## a single Ta adatom on Mo(110) under 1.5% of biaxial tension
GGA-PBEsol results
remark: not checked against measurements
adatom migration barrier for hopping in the most favorable direction: 0.558 eV